DFT results

When the band of the rock of CH3 bonded to N (mixed with the rock of CH3 bonded to C; the lower in wavenumber of 2 such; 2 modes per cell) at the reacting site after the step Si-H* + Hf(NEtMe)4 → Si-NEtMe* + HfH(NEtMe)3 on Si(100)-(2×1), with one H on each dimer atom (1.2 nm² cell) is calculated with DFT (PBEsol) (remark: not checked against measurements; the product may have lower forms; rough, from few k-points), the infrared intensity (per cell, summed over both in-plane directions) is 5.4 km/mol.
When solid SiF4 (molecular crystal, space group I-43m, 1 formula unit per primitive cell, hypothetical packing copied from the Ge analogue) is calculated with rev-vdW-DF2, the mean Si-F bond length is 1.582 Å, the shortest intermolecular Si-F contact is 3.12 Å and the shortest intermolecular F-F contact is 2.99 Å.
We ran rev-vdW-DF2 on the surface dissociation step Ti(NH)F* + * → TiNF* + H* on N/Ti-terminated TiN(100) (remark: the barrier may be too low, as DFT didn't follow the whole path) and found that its N-H distance in the transition state (breaking bond) is 1.46 Å, its magnitude of the transition state's imaginary frequency (rigid slab) is 1199 cm-1, its net Bader charge on the adsorbate in the transition state is -0.62 e and its zero-point correction to the forward barrier is -0.11 eV.
When gaseous HfCl(NH2) (name: amidochlorohafnium) is calculated with ωB97M-V//ωB97X-D3(BJ), the Hf 5d share of the extra electron's orbital in the relaxed anion is 93 %, the share of the extra electron's orbital in the relaxed anion that lies outside the free atoms' occupied shells is 6 % and the root-mean-square radius of the extra electron's orbital in the relaxed anion is 1.6 Å.
We ran HSE06 on r2SCAN geometries on an O atom (bonded to 1 In, 1 Ga and 1 Zn at 1.83 to 2.07 Å) in amorphous In-Ga-Zn-O (In:Ga:Zn = 1:1:2) (quenched structure 5, no defects) (remark: such values missed their lab check; a learned potential made the glass) and found that its quadrupole coupling C_Q of ¹⁷O is 5.95 MHz.
We ran LAK on r2SCAN geometries on a Zn atom (bonded to 5 O at 1.96 to 2.29 Å) in amorphous In-Zn-O with In:Zn = 1:3 (quenched structure 2, no defects) (remark: such values missed their lab check; a learned potential made the glass) and found that its quadrupole coupling C_Q of ⁶⁷Zn is -17.3 MHz.
We ran DD-r2SCAN on the Ir interstitial ($\mathrm{Ir_{i}}$) in corundum (aluminium oxide) (total magnetic moment 1 μB for q = +2 and 0 μB for q = +1) (remark: such values missed their lab check) and found that its emission width at 0 K (electron capture at charge +2) is 0.62 eV and its emission width at 0 K (hole capture at charge +1) is 0.67 eV.
When gaseous Co(allyl)(CO)2⁻ (doublet, anion of: (allyl)dicarbonylcobalt) is calculated with ωB97X-D3(BJ), the lowest Hirshfeld spin population on one carbonyl ligand is -0.04 and the highest Hirshfeld spin population on one carbonyl ligand is 0.03.
We ran DFT (LDA) on the polar Pca2₁ phase of HfO$_{2}$ with 3.12 cat.% Ba and compensating vacancies on 1.56% of O sites ((001) film with ε$_{xx}$ = ε$_{yy}$ = -3% in the film plane, one quasirandom Hf$_{31}$BaO$_{63}$ supercell, monodomain, index 1 for the long axis, index 3 for the polarization direction relative to fluorite) (remark: not checked against measurements; functionals disagree widely) and found that its piezoelectric constant e33 is -0.81 C/m².
When the homogeneous gas reaction WOF$_{4}$ + H → WOF$_{3}$ + HF (abstraction by H) is calculated with ωB97M-V//ωB97X-D3(BJ), the Eckart tunneling factor at the highest transition state (100 °C) is 240, the Eckart tunneling factor at the highest transition state (200 °C) is 18, the Eckart tunneling factor at the highest transition state (300 °C) is 5.9 and the Eckart tunneling factor at the highest transition state (400 °C) is 3.4.
When polar orthorhombic (Pca21) Hf0.5Zr0.5O2 with Y on 6.25% of the cation sites, compensating vacancies on 1.56% of the O sites and uncompensated vacancies on 3.12% of the O sites (stress-free, one quasi-random Hf15Zr15Y2O61 cell) is calculated with hybrid DFT (HSE06) (remark: not checked against measurements), the calculated band gap (counting any defect levels) is 2.01 eV.
When an adlayer of acac on Rh(111) (1.57 nm² cell, acac: acetylacetonate) is calculated with rev-vdW-DF2 (remark: not checked against measurements; lies above a mixture of thinner and denser layers in rev-vdW-DF2), the mean formation energy per adsorbate (3.8 per nm², against CH4(g), H2O(g) and H2(g)) is 4.83 eV.
We ran r2SCAN+rVV10 on an orthorhombic (Pca2_1) HfO$_{2}$(001) ferroelectric capacitor with W-terminated WN(0001) electrodes at zero bias (monodomain ferroelectric 8 cation layers thick, NiAs-phase WN strained to be commensurate with it, sharp interfaces, zero of polarization at cubic fluorite) (remark: not checked against measurements) and found that its mean out-of-plane polar cation-anion offset in the bulk is 0.29 Å.
We ran rev-vdW-DF2//r2SCAN+rVV10 on the reaction HF(g) → F(surface) + 1/2 H2(g) on F-covered InP(110) at a coverage of 5.4 F atoms/nm², starting from the clean surface (A = 1.47 nm² per surface cell) (remark: r2SCAN+rVV10 missed its lab check on metals; a rebuilt layer, which a real surface needn't reach) and found that its mean reaction energy (from zero up to this coverage) is -0.58 eV.
We ran rev-vdW-DF2 on substitutional Cu on one Si site 6.1 Å below the Si-terminated CoSi$_{2}$(111) surface and found that its height of Cu above the clean surface's top atoms is -6.12 Å, its displacement of Cu from the lattice site is 0.02 Å, its distance from Cu to the nearest Co is 2.35 Å, its distance from Cu to the nearest Si is 2.66 Å, its Bader charge of Cu is 0.05 e and its largest displacement of a host atom is 0.04 Å.
When a Ga atom (bonded to 4 O; 3.20 Å from the defect) at an O vacancy (charge +2; the missing O was bonded to 1 In, 1 Ga and 1 Zn; nearest metals Zn at 1.9 Å, In at 2.2 Å, Ga at 2.5 Å, Ga at 3.2 Å and Ga at 3.3 Å) in amorphous InGaZnO4 of low density (4.75 g/cm³) is calculated with LAK on r2SCAN geometries (remark: such values missed their lab check; a learned potential made the glass), the quadrupole coupling C_Q of ⁷¹Ga is 17.5 MHz.
We ran r2SCAN+rVV10 on a freestanding (100)-oriented antipolar Pbca Hf$_{0.5}$Zr$_{0.5}$O$_{2}$ thin film with a thickness of 12 cation layers (indexing cell: 10.0 × 5.2 × 5.1 Å, cation order: alternating Hf/Zr planes, adsorbates: none) (remark: not checked against measurements) and found that its surface energy (mean of both faces) is 2.23 J/m2, its energy relative to the bulk monoclinic (P21/c) phase is 329.7 meV per cation, its energy of the crystal that it was cut from relative to the bulk monoclinic (P21/c) phase is 21.6 meV per cation and its magnitude of the difference between its faces' vacuum levels is 0.00 eV.
When Σ3 (111)[1$\bar{1}$0] symmetric tilt grain boundary of CsCl-structured NiAl with substitutional Cl on Al sites (1.76 at/nm² of solute) is calculated with PBEsol + Landauer transport (remark: the same calculation in r2SCAN missed its lab check on pure metals' clean boundaries; may not be converged), the specific resistance added to the clean boundary's is 0.43 fΩ m², the specific resistance is 1.11 fΩ m², the mean electron reflection probability is 54.6 % and the Landauer conductance per area is 0.4921 ×10¹⁵ S/m².
When Ru interstitial in a-Ti$_{42}$Si$_{8}$N$_{50}$ (relaxed from the largest voids, site-averaged) is calculated with PBEsol on r2SCAN geometries (remark: not checked against measurements; a learned potential made the glass), the solution energy (against bulk Ru) is 0.47 eV.
When an isolated pair of neutral Se and Ir atoms (lowest electronic state found, spin-unrestricted) is calculated with scalar-relativistic r2SCAN, the net number of unpaired spins (1.4 Å apart) is 1, the net number of unpaired spins (1.5 Å apart) is 1, the net number of unpaired spins (1.6 Å apart) is 1, the net number of unpaired spins (1.8 Å apart) is 1 and the net number of unpaired spins (2 Å apart) is 3.
We ran rev-vdW-DF2 on Ta(HBr)NBr$_{3}$_ad on N-term. ε-TaN(10$\bar{1}$1) (remark: some starts fell apart, so it may be short-lived) and found that its shortest bond from adsorbate Ta to surface N is 2.04 Å, its shortest bond from adsorbate Ta to surface Ta is 2.81 Å, its shortest bond from adsorbate Br to surface Ta is 2.64 Å, its shortest bond from adsorbate N to surface Ta is 2.11 Å, its longest Ta-Br bond length within the adsorbate is 3.13 Å and its Br-H bond length within the adsorbate is 1.45 Å.
When an O atom (bonded to 3 Ga; 2.60 Å from the defect) at an O vacancy holding two H (charge +2; as one H on metal and a hydroxyl; the missing O was bonded to 3 Ga; nearest metals Ga at 2.0 Å, Ga at 2.2 Å, Ga at 2.6 Å, Ga at 3.2 Å and Ga at 3.4 Å) in amorphous In-Ga-O with In:Ga = 1:5 is calculated with DFT (r2SCAN) (remark: such values missed their lab check; a learned potential made the glass), the quadrupole coupling C_Q of ¹⁷O is 5.59 MHz and the field-gradient asymmetry η is 0.69.
We ran transition-state theory on RPBE//r2SCAN+rVV10 on the etch step *AlBr + *Br → AlBr2(g) (the Al is an adatom, and takes Br from the terrace) on Al(111) with 0.9 Br per nm² on its terrace (1.10 nm² cell) (remark: not checked against measurements; the products lie above the transition state; the saddle may be that of another motion) and found that its log10 of the rate constant of crossing the barrier in s⁻¹ (25 °C) is 11.4, its log10 of the rate constant of crossing the barrier in s⁻¹ (250 °C) is 11.8 and its log10 of the rate constant of crossing the barrier in s⁻¹ (600 °C) is 12.1.
When cubic LiRhIn$_{2}$ (Fm$\bar{3}$m) is calculated with DFT (r2SCAN) (remark: not checked against measurements), the share of the projected density of states at the Fermi level (Li s orbitals) is 1 %, the share of the projected density of states at the Fermi level (Li p orbitals) is 1 %, the share of the projected density of states at the Fermi level (Rh s orbitals) is 2 %, the share of the projected density of states at the Fermi level (Rh p orbitals) is 2 %, the share of the projected density of states at the Fermi level (Rh d orbitals) is 39 % and the share of the projected density of states at the Fermi level (In s orbitals) is 6 %.
We ran HSE06-D3(BJ)//r2SCAN+rVV10 on the reaction [C6H6N]* + HfCl4 → Cl* + [C6H6N]HfCl3 at a full inhibitor layer of aniline (bound by aniline + OH* → C6H6N* + H2O; 3.9 per nm²), less one molecule per cell, on amorphous Ta$_{2}$O$_{5}$ surface bearing 4.7 OH groups per nm² (slab cell with a surface area of 1.27 nm²) (remark: not checked against measurements; in the adsorbed product the ligand only bridges to the surface; one patch of a glass that a learned potential made; the slab has a lower form) and found that its reaction energy (from the separated reactants to the adsorbed products) is -0.99 eV.
When Co substituting for Zr (CoZr) in monoclinic zirconium oxide (P2$_{1}$/c) (total magnetic moment 5 μB for q = +2 and 4 μB for q = +1) is calculated with DD-r2SCAN (remark: the same atoms are lower as another defect; the spin is unsure; such values missed their lab check), the effective phonon energy (charge +2, along the +2/+1 configuration coordinate) is 35 meV, the relaxation energy (charge +1, from the geometry of charge +2) is 1.26 eV, the Huang Rhys factor (charge +1, from the geometry of charge +2) is 29, the effective phonon energy (charge +1, along the +2/+1 configuration coordinate) is 39 meV and the emission width at 0 K (electron capture at charge +2) is 0.57 eV.
When gaseous MoH(O)(OH)F2 is calculated with ωB97X-D3(BJ), the dipole moment is 3.20 D.
We ran r2SCAN+rVV10 on tetragonal (P42/nmc) HfO$_{2}$ doped with 6.25 at.% Si (cation basis) (epitaxial constraint: polar phase (111), biaxial strain 0%, orientation of lowest energy for this phase, 1 SQS, Hf$_{30}$Si$_{2}$O$_{64}$) (remark: the tetragonal cell is distorted, and is tetragonal only on average) and found that its density is 10.034 g/cm³ and its effective polar phonon frequency is 125 cm-1.
We ran optB88-vdW//rev-vdW-DF2 on the reaction Si(CH3)3(N(C(CH3)(NCH3))(CH3))* → Si(CH3)2(N(C(CH3)(NCH3))(CH3))* + CH3* on Cu(111) (remark: the same calculation in rev-vdW-DF2 missed its lab check) and found that its activation barrier from the adsorbed reactant is 1.68 eV and its energy of the transition state relative to the gas-phase reactant is 0.54 eV.
We ran PBE0-D3(BJ)/SMD//B3LYP-D4 with no outer waters on the aqueous conversion of [Cu(C3H5O3)(H2O)4]⁺ (octahedral, doublet, ligand bound by 1 alcohol OH and 1 carboxyl O, protonated at coordinated alcohol O) to [Cu(C3H5O3)(H2O)2]⁺ (square planar, doublet, ligand bound by 1 alcohol OH and 1 carboxyl O, protonated at coordinated alcohol O) (balanced by liquid water; ligand, in any protonation state: L-lactate) (remark: not checked against measurements) and found that its standard Gibbs energy change at 25 °C is 3.3 kJ/mol.
We ran r2SCAN with semicore states on a Zn atom (bonded to 4 O at 1.95 to 2.02 Å) in amorphous In-Ga-Zn-O (In:Ga:Zn = 2:1:2) (quenched structure 3, no defects) (remark: such values missed their lab check; a learned potential made the glass; the sign means little, as η is near 1) and found that its quadrupole coupling C_Q of ⁶⁷Zn is -15.2 MHz.
We ran optB88-vdW on rev-vdW-DF2 geometries on an ordered monolayer of the thiol C11H24S (R-SH → RS* + H*, R = undecyl, H* on a surface anion) on pristine m-HfO$_{2}$(001) (remark: this kind of calculation missed its lab check; at one density or more, includes a rearrangement of the surface) and found that its packing density with the lowest energy per molecule (out of 2.53 and 3.79) is 3.79 molecules/nm².